Within a search for surface states (r2SCAN+rVV10), Pb$_4$Ca$_2$SrS$_7$ [I4/mmm] is found to have a calculated intrusion of empty surface bands into the bulk gap of 0.00 eV, a calculated energy by which filled surface states extend into the bandgap of 0.01 eV and a calculated combined extension of occupied and unoccupied surface states into the gap of 0.01 eV.
BeCdTe$_2$ [Pmc2$_1$] was studied in a search for surface states (r2SCAN+rVV10) (remark: may differ on a face or cut of like energy), where its calculated intrusion of empty surface bands into the bulk gap equals 0.00 eV, its calculated energy by which filled surface states extend into the bandgap equals 0.00 eV and its calculated combined extension of occupied and unoccupied surface states into the gap equals 0.00 eV.
Within a search for surface states (r2SCAN), W$_2$Sr$_3$O$_9$ [C2/c] (remark: may differ on a face or cut of like energy) is found to have a calculated intrusion of empty surface bands into the bulk gap of 0.01 eV, a calculated energy by which filled surface states extend into the bandgap of 0.00 eV and a calculated combined extension of occupied and unoccupied surface states into the gap of 0.01 eV.
AuAgRaGeS$_4$ [P2$_1$] was studied in a search for surface states (r2SCAN), where its calculated intrusion of empty surface bands into the bulk gap equals 0.00 eV, its calculated energy by which filled surface states extend into the bandgap equals 0.00 eV and its calculated combined extension of occupied and unoccupied surface states into the gap equals 0.00 eV.
ordered MgBe$_3$Te$_{1.5}$Se$_{2.5}$ [P1] was studied in a search for surface states (r2SCAN+rVV10) (remark: may differ on a face or cut of like energy), where its calculated intrusion of empty surface bands into the bulk gap equals 0.21 eV and its calculated combined extension of occupied and unoccupied surface states into the gap equals 0.21 eV.
Mg$_9$Sb$_2$AsN$_3$ [P$\bar{3}$m1] was studied in a search for surface states (r2SCAN+rVV10) (remark: may differ on a face or cut of like energy), where its calculated intrusion of empty surface bands into the bulk gap equals 0.28 eV, its calculated energy by which filled surface states extend into the bandgap equals 0.00 eV and its calculated combined extension of occupied and unoccupied surface states into the gap equals 0.28 eV.
Within a search for surface states (r2SCAN+rVV10), PbBaS$_2$ [Amm2] is found to have a calculated intrusion of empty surface bands into the bulk gap of 0.00 eV, a calculated energy by which filled surface states extend into the bandgap of 0.04 eV and a calculated combined extension of occupied and unoccupied surface states into the gap of 0.04 eV.
calcium dicarbide-II was studied in a search for surface states (r2SCAN), where its calculated intrusion of empty surface bands into the bulk gap equals 0.00 eV, its calculated energy by which filled surface states extend into the bandgap equals 0.29 eV and its calculated combined extension of occupied and unoccupied surface states into the gap equals 0.29 eV.